Computed values

CaPb4(PO4)3(OH) in P63 by DFT-r2SCAN → enthalpy of formation -2.18 eV atom⁻¹
β-tellurium monoiodide by r2SCAN+rVV10 → crystal density 5.46 g cm⁻³, formation energy with respect to competing phases 0 meV/atom, cohesive energy 2.07 eV atom⁻¹; vs lab value: density 5.56 g/cm³ (β, single crystal)